Calculated properties

r²SCAN gives ScTiN2 (P4/mmm) a formation energy from the elements of -2.01 eV atom⁻¹.

Boltzmann equation in PET-MAD, on a structure that the potential relaxed and DFT didn't gives LiNi₃CoO₈ (lithium nickel cobalt oxide) (R3̄m) (temperature: 300) a fractional contribution of the wave-like channel to κ_ph at room temperature from the BTE using a machine-learning potential (MLP) of 1.09 %, a τ_4ph⁻¹/τ_tot⁻¹ for heat-carrying phonons at room temperature (machine-learned potential, Boltzmann equation) of 6.3 %, a cutoff MFP giving half of the total lattice thermal conductivity at room temperature by the BTE with a machine-learned force field of 89.5 nm, a lattice thermal conductivity along the a axis at room temperature from the Boltzmann transport equation with a machine learning interatomic potential of 32.42 W/(m K), a κ_ph,b (300 K, MLIP + BTE) of 32.42 W/(m K) and a c-axis lattice thermal conductivity at room temperature from the Boltzmann transport equation with a machine-learned potential of 24.24 W/(m K).

r2SCAN+rVV10 predicts that ordered In₀.₂₅Al₀.₇₅Sb (P4̄3m) has a ρ of 4.66 g/cm3, an energy relative to competing phases of 6 meV atom⁻¹ and a cohesive energy of the solid of 3.36 eV atom⁻¹.

HSE predicts that Gd2S3-type yttria (Pnma) has a lattice thermal conductivity along the a axis at room temperature from the Boltzmann transport equation with HSE06 of 2.84 W/(m K), a bb component of the lattice thermal conductivity tensor at room temperature (BTE with HSE06 force constants) of 4.28 W/(m K), a HSE06 lattice thermal conductivity κ_lat in the c direction at room temperature from the phonon Boltzmann equation of 1.62 W/(m K), a cutoff MFP giving half of the total lattice thermal conductivity at room temperature by the BTE with the HSE06 hybrid functional of 4.0 nm, an average isotopically pure lattice thermal conductivity at room temperature (BTE, HSE06) of 2.92 W/(m K) and a Γ_4ph/Γ_total of heat-carrying modes (300 K, BTE, HSE06) of 23.6 %. Experiment gives Y2O3 (bixbyite, Ia-3) a thermal conductivity of 13.6 W/(m K) (298 K). Experiment gives Y2O3 (cubic, Ia-3) a thermal conductivity of 13.5 W/(m K) (single crystal, 300 K).